Computed values

* ligand loss from Mo((CH$_3$)$_3$CN)(N(CH$_3$)$_2$)* to give Mo(N(CH$_3$)$_2$)* and (CH$_3$)$_3$CN* on Mo(110): harmonic transition-state theory on RPBE//rev-vdW-DF2 (remark: no saddle was found on the path) log10 of the forward rate constant in s⁻¹ (200 °C) 12.2, log10 of the forward rate constant in s⁻¹ (300 °C) 12.5, log10 of the forward rate constant in s⁻¹ (400 °C) 12.7, log10 of the backward rate constant in s⁻¹ (300 °C, per site at unit coverages) 9.2
* protonation of adsorbed acac by NH$_3$* to form Hacac* and NH$_2$* on Ru(10$\bar{1}$5), Hacac: acetylacetone (enol), acac: acetylacetonate: harmonic transition-state theory on rev-vdW-DF2 (remark: this method missed its lab check on barriers) log10 of the forward rate constant in s⁻¹ (200 °C, per site at unit coverages) 3.7, log10 of the forward rate constant in s⁻¹ (300 °C, per site at unit coverages) 5.2, log10 of the forward rate constant in s⁻¹ (400 °C, per site at unit coverages) 6.2, log10 of the backward rate constant in s⁻¹ (300 °C, per site at unit coverages) 6.5